Computed values

Q: What does DFT (PBEsol) give for AlSc2N3 (C2/m) (remark: doubtful: it includes the strain energy of another functional's geometry)?
A: The E_form is -2.00 eV/atom.

Task: estimate the DFT (PBEsol) result for ZnHgSeTe (Pmm2) (remark: doubtful: it includes the strain energy of another functional's geometry).
Answer: E_form -0.30 eV/atom

Q: What does PET-OMat-S (machine-learned potential) give for Ni4MnCo2Ru (P-4m2)?
A: The E_form is 0.04 eV/atom.

Q: What does DFT (PBE) give for VHfO4 (P21/c) (remark: doubtful: it includes the strain energy of another functional's geometry)?
A: The E_form is -2.78 eV/atom.

Q: What does DFT (PBE) give for InGaNBi (P3m1) (remark: doubtful: it includes the strain energy of another functional's geometry)?
A: The E_form is 0.20 eV/atom.

Experiment gives CdSiO3 (phase not stated) a formation enthalpy of -1189 kJ/mol (298 K).
Q: What does PBE+D3(BJ) give for CdSiO3 (C2/m)?
A: The E_form is -2.06 eV/atom.

Q: What does r²SCAN+rVV10 give for Re2Se3Te (P3m1) (remark: doubtful: it includes the strain energy of another functional's geometry)?
A: The E_form is -0.03 eV/atom.

Q: What does MACE-MPA-0 (machine-learned potential) give for La2Y2Lu2O9 (P3m1)?
A: The E_form is -3.62 eV/atom.

Task: estimate the revPBE result for VMg3O4 (Pm-3m).
Answer: E_form -2.29 eV/atom

Task: estimate the MACE-MPA-0 (machine-learned potential) result for MoTiC (P3m1).
Answer: E_form -0.52 eV/atom

Task: estimate the SevenNet-0 (machine-learned potential) result for YNbO4 (P-4m2).
Answer: E_form -2.90 eV/atom

Task: estimate the DFT (PBEsol) result for TlCo2Li (P63/mmc).
Answer: E_form 0.33 eV/atom

Task: estimate the PBE+D3(BJ) result for ReWS2Se2 (P3m1).
Answer: E_form -0.52 eV/atom

Task: estimate the PBE+U result for CoBiSc2O6 (Cc).
Answer: E_form -2.60 eV/atom

Task: estimate the PET-MAD-S 1.6 (machine-learned potential) result for Al2Ga3P3As2 (Imm2).
Answer: E_form -0.56 eV/atom

Task: estimate the DFT (PBE) result for PrMn6Ge4Si2 (P6/mmm).
Answer: E_form -0.27 eV/atom

Q: What does DFT (PBE) give for InBe3 (P-6m2) (remark: doubtful: it includes the strain energy of another functional's geometry)?
A: The E_form is 0.70 eV/atom.

Task: estimate the DFT (PBE) result for AgKBr2 (P-3m1).
Answer: E_form -1.07 eV/atom

Task: estimate the AM05 result for YLuAl2O6 (P-3m1) (remark: doubtful: it includes the strain energy of another functional's geometry).
Answer: E_form -3.34 eV/atom

Task: estimate the PBE+U result for Zn3Gd2Be3Sb3 (P-62m).
Answer: E_form -0.16 eV/atom

As measured, SiO2 (α-quartz, P3121) has a formation enthalpy of -911 kJ/mol (298 K).
Q: What does SevenNet-l3i5 (machine-learned potential) give for moganite (SiO2)?
A: The E_form is -2.79 eV/atom.

Task: estimate the DFT (PBE) result for Cd3Zn3S5Se (Pmm2) (remark: doubtful: it includes the strain energy of another functional's geometry).
Answer: E_form -0.44 eV/atom

Task: estimate the DFT-LDA result for MoReSe4 (P-6m2) (remark: doubtful: it includes the strain energy of another functional's geometry).
Answer: E_form -0.41 eV/atom

Q: What does r2SCAN meta-GGA give for Ta4VN5 (P-6m2)?
A: The E_form is -1.32 eV/atom.